Simulation summary

* wurtzite GaN with Mg on 37.5% of the cation sites and Mo on 12.5% of the cation sites, stress-free, one quasi-random Ga24Mg18Mo6N48 cell: HSE (remark: not checked against measurements) c-axis longitudinal speed of sound under open-circuit conditions 6.42 km/s